According to r2SCAN, ScMoN2 (space group P-1) has a volume of 10.5 Å³ per atom.
At the r2SCAN level, Ti₄CoIr (space group P4/nbm) shows a volume of 15.8 Å³ per atom.
At the r²SCAN+rVV10 level, AgAu(OH)₂ (space group Pnnm) shows a volume of 11.0 Å³ per atom.
According to r2SCAN, Mn2Ga6P (space group Cmm2) has a volume of 17.4 Å³ per atom.
According to r²SCAN+rVV10, LaZnSiSb (space group Imm2) has a volume of 23.5 Å³ per atom.
At the r2SCAN level, Ca₂La₄Ni₃N₆ (space group I4mm) shows a volume of 16.7 Å³ per atom.
At the r²SCAN+rVV10 level, SrGa₂BiAs (space group C2/m) shows a volume of 27.5 Å³ per atom.
At the r2SCAN level, Zn₃GaN₃ (space group P2₁2₁2₁) shows a volume of 11.6 Å³ per atom.
According to r2SCAN, IrV2O6 (space group Cmmm) has a volume of 10.1 Å³ per atom.
According to r²SCAN+rVV10, ZrO(CO3) (space group Pbca) has a volume of 10.6 Å³ per atom.
According to r2SCAN, TaNb₄Fe₄P₄ (space group I4/m) has a volume of 13.6 Å³ per atom.
According to r²SCAN+U, LuCr₂Mo₅O₁₂ (space group P1) has a volume of 11.6 Å³ per atom.
At the r2SCAN level, lithium tetrahydroborate (space group Pnma) shows a volume of 8.6 Å³ per atom.
At the r²SCAN+U level, NiGaF₅ (space group Pnna) shows a volume of 11.0 Å³ per atom.
At the r²SCAN+rVV10 level, SnIrTeSe₆ (space group R-3) shows a volume of 24.7 Å³ per atom.
According to r2SCAN, Zr₄RhSi₄ (space group C2/m) has a volume of 17.1 Å³ per atom.
At the r2SCAN level, NbWMn₄ (space group P6₃mc) shows a volume of 14.0 Å³ per atom.
According to r2SCAN, ZrSn2O4 (space group I4/mmm) has a volume of 14.8 Å³ per atom.
According to r2SCAN, LaInGa₂O₆ (space group Pnma) has a volume of 12.1 Å³ per atom.
According to r²SCAN+rVV10, CoAu₂Mo₂Te₅ (space group P2₁/m) has a volume of 23.1 Å³ per atom.
At the r2SCAN level, AlCr₂V₄N₇ (space group R-3m) (non-spin-polarized) shows a volume of 8.3 Å³ per atom.
At the r2SCAN level, LiZnGaN2 (space group P63mc) shows a volume of 10.9 Å³ per atom.
At the r²SCAN+rVV10 level, LiScGeS₄ (space group Pnma) shows a volume of 20.4 Å³ per atom.
At the r2SCAN level, Zn3BN3 (space group P63/m) shows a volume of 11.8 Å³ per atom.
At the r²SCAN+U+rVV10 level, NiSn₂O₅ (space group Cc) shows a volume of 11.7 Å³ per atom.
At the r2SCAN level, LiV₄O₆ (space group Ia-3) shows a volume of 9.9 Å³ per atom.
According to r2SCAN, V₂SiO₄ (space group Pnma) has a volume of 10.9 Å³ per atom.
According to r2SCAN, YIn₃N₄ (space group Pbam) has a volume of 14.3 Å³ per atom.
According to r2SCAN, Al₂C (space group P-3) has a volume of 12.9 Å³ per atom.
At the r²SCAN+U level, NaGaCr₂O₄ (space group P3m1) shows a volume of 11.1 Å³ per atom.
At the r2SCAN level, Ta2MoC2 (space group P4/nmm) shows a volume of 12.1 Å³ per atom.
At the r²SCAN+rVV10 level, InSiPS₂ (space group P3m1) shows a volume of 21.6 Å³ per atom.